crystal & system & method & remark & formation energy at the electrode's Fermi level (against N2 molecules and O2 molecules) [eV] \\
\hline
N on O's site in a stack of amorphous Al2O3 between Ru(0001) electrodes & 5.6 Å from the electrode's outer plane at interface 1, in the amorphous Al2O3, at a site bonded to 3 Al, 10.5×10¹³ per cm² & DFT-HSE06 & one site in one model; includes a wider rearrangement of the stack; run without spin; not checked against measurements & 3.82 \\
N on O's site in a stack of monoclinic HfO$_2$(010) between TiN(001) electrodes with 7.5 more O per nm² & 4.5 Å from the electrode's outer plane at interface 1, in the monoclinic HfO2, at a site bonded to 3 Hf, 9.4×10¹³ per cm² & DFT-HSE06 & one site in one model; far spins add noise; not checked against measurements & 4.06 \\